Computed values

* LuTiO3I (C2/m): r2SCAN+rVV10 (remark: without LO-TO splitting) top optical phonon 785 cm-1
* C1 Nb2 P1 (P6_3/mmc): PBEsol with the coupling to phonons Sommerfeld coefficient γ 4.32 mJ/(mol K²)
* As1 Li1 Sn1 Te1 (Pca2_1): r²SCAN static permittivity 11.6
* B1 O2 Rb1 (Fd-3m): r²SCAN electronic permittivity 3.19, lowest optical vibration 172 cm⁻¹, highest vibration at Γ, with the longitudinal shift 994 cm⁻¹, width of negative permittivity between 770 and 1250 cm⁻¹ 122 cm⁻¹
* Zr2NbSb (I-42m): r²SCAN density 7.67 g/cm³, energy above competing phases 132 meV/atom, cohesive energy 5.52 eV/atom, states at Fermi level 1.00 per eV per atom
* V2Fe4H (P4/mmm): r²SCAN volume 10.8 Å³/atom
* Cd2 Pt2 Sr1 (P4/mmm): r²SCAN volume 22.6 Å³/atom
* Ir2 Li3 Sn3 (R3m): r²SCAN net moment 0.00 μB/atom